Simulation summary

Compound & Space group & Functional & Remark & Formation energy referenced to the Pbam phases of Ba$_{2}$SnO$_{4}$ and Cd$_{2}$SnO$_{4}$ [meV atom⁻¹] \\
\hline
Ba1 Cd3 O8 Sn2 & No. 6 & HSE06 & doubtful: it includes the strain energy of another functional's geometry & 29.01 \\